First-principles data

According to DD-RSH-CAM, Zn on Al's site in Ga3AlP4 [P-43m] (an ordered alloy) has a closest zinc–phosphorus distance, charge state -1 of 2.37 Å and a Δr(Zn) from the lattice site, q = -1 of 0.00 Å.